RbMgAgTe₂ [I-4m2] (-0.5% uniaxial strain along [001]) was studied in HSE06 hybrid DFT, where its calculated band gap equals 2.34 eV. Within HSE06 hybrid DFT, CuSn₂ [Fm-3m] is found to have a calculated band gap of 0.00 eV. Au2ZnSiS4 [Pmn21] (-3.6% biaxial strain in the (001) plane) was studied in r²SCAN+rVV10, where its calculated band gap equals 1.56 eV. Within HSE06+D3, AsCl₂Br [P1] (at 6 GPa) is found to have a calculated band gap of 2.35 eV. AgGa₃As₂Te₂ [P-4m2] was studied in HSE06 hybrid DFT, where its calculated band gap equals 0.67 eV. Within r2SCAN meta-GGA, Mg₆SSe₂Te₃ [Pm] is found to have a calculated band gap of 2.54 eV. Within DFT-LDA, ordered In₀.₅Al₀.₅O [Pna2₁] is found to have a calculated band gap of 1.64 eV. ordered Ta₀.₅Nb₀.₅W₄Mo [Cm] was studied in vdW-DF3-opt2, where its calculated band gap equals 0.00 eV.